Task: estimate the MVS result for MgBe5S2Te4 [P3m1] (+3% uniaxial strain along [0001], other dimensions held).
Answer: theoretical E_gap 1.3 eV

Task: estimate the DFT (PBEsol) result for Rb2NaInF6 [I4/m] (biaxial ε∥ = +1.2%, (110) plane).
Answer: theoretical E_gap 5.4 eV

Q: What does hybrid DFT (HSE06) give for Rh3PtGa2 [P2/m] (biaxial ε∥ = +1%, (001) plane)?
A: The theoretical E_gap is 0.0 eV.

Task: estimate the SCAN0 result for Na2HOCl [P2_1/m].
Answer: theoretical E_gap 6.7 eV